Compound & Space group & System & Functional & Remark & Base-10 logarithm of the number of vacancies per host atom needed to bind half of the chlorine atoms at 100 °C & Base-10 logarithm of the number of vacancies per host atom needed to bind half of the chlorine atoms at 400 °C & Base-10 logarithm of the number of vacancies per host atom needed to bind half of the chlorine atoms at 800 °C \\
\hline
ditantalum carbide (Ta$_2$C) & P$\bar{3}$m1 & Cl at a vacancy trap on the C sublattice & r2SCAN+rVV10 on rescaled r2SCAN geometries & not checked against measurements; the lowest interstitial has a host atom off its site, which may take a high barrier to reach; in the undisturbed crystal it would dissolve less, bind to vacancies more strongly and perhaps move faster & -48.6 & -26.6 & -16.4 \\
trinickel silicide (Ni$_3$Si) & Pm$\bar{3}$m & Cl at a vacancy trap on the Si sublattice & RPBE on rescaled r2SCAN geometries & not checked against measurements; the small cell strains the interstitial, raising its energy & -67.4 & -37.4 & -23.5 \\
dinickel silicide (Ni$_2$Si) & Pnma & Cl at a vacancy trap on the Si sublattice & r2SCAN & not checked against measurements; the small cell strains the interstitial, raising its energy & -59.6 & -33.4 & -21.3 \\
columbium (Nb) & Im$\bar{3}$m & Cl–vacancy complex & PBEsol on rescaled r2SCAN geometries & not checked against measurements & -39.6 & -22.4 & -14.5 \\